We ran PBEsol+D4 on CsCl2 in I4/mmm (remark: without LO-TO splitting) and found that its highest optical phonon frequency at Γ is 346 cm-1.
We ran hybrid DFT (HSE06) on CaAsH in P21/m, no. 11 (remark: without LO-TO splitting) and found that its highest optical phonon frequency at Γ is 2003 cm-1.
When ScPS2 in C2/c, no. 15 is calculated with DFT-PBEsol (remark: without LO-TO splitting), the highest optical phonon frequency at Γ is 404 cm-1.
When AgCs2GaF6 in P-3m1, no. 164 (keeping the AgTl2GaF6 lattice) is calculated with DFT (r2SCAN) (remark: without LO-TO splitting), the highest optical phonon frequency at Γ is 505 cm-1.